{"compound": "Rb2Mg2BiAs", "space_group": "P4mm", "method": "HSE", "theoretical direct gap Eg^dir [eV]": 1.23, "theoretical electronic band gap Eg with SOC included [eV]": 0.70, "theoretical smallest same-k valence-to-conduction gap with SOC [eV]": 0.76}
{"compound": "Sc3As2", "space_group": "Pnma", "method": "r²SCAN", "density of electronic states at εF [per eV per atom]": 0.64}
{"compound": "SrCa2S3", "space_group": "P-3m1", "method": "r2SCAN shifted to the HSE06 gap", "n∞": 2.10, "optical dielectric constant": 4.42, "n(589 nm)": 2.18, "Δn(λ → ∞)": 0.001, "optical birefringence at 589 nm": 0.002, "Abbe number (νd)": 20}
{"compound": "VCrNiIr", "space_group": "Pmmm", "method": "r²SCAN", "modulus of rigidity (G) [GPa]": 111, "elastic modulus (E) [GPa]": 283, "Poisson ratio": 0.27, "ρ [g/cm3]": 11.7, "bulk modulus [GPa]": 207, "AU": 1.1}